Calculated properties

crystal & space group & theory & remark & formation energy [eV/atom] \\
\hline
TiSiGe & F222 & PW91 & doubtful: it includes the strain energy of another functional's geometry & -0.4 \\
AgBiS & #62 & PET-MAD-S 1.6 (machine-learned potential) & - & -0.1 \\